Calculated properties

r²SCAN+rVV10 gives wurtzite Al₀.₆₇Sc₀.₃₃N doped with Zn on 6.25% of cation sites and charge-compensated by vacancies on 2.08% of the N sites (zero stress, one Al₂₉Sc₁₆Zn₃N₄₇ SQS supercell, best unconstrained minimum-energy path found for switching 48 f.u.) (remark: not checked against measurements) a polarisation switching barrier of 62.7 meV per formula unit.

HSE06 on r²SCAN+rVV10 geometries predicts that wurtzite-type GaN with lutetium substituted on 16.7% of the cation sites (fully relaxed, one Ga₄₀Lu₈N₄₈ SQS, uniform switching through the layered hexagonal (P6_3/mmc) structure) (remark: not checked against measurements) has a polarisation switching barrier of 357.8 meV per formula unit.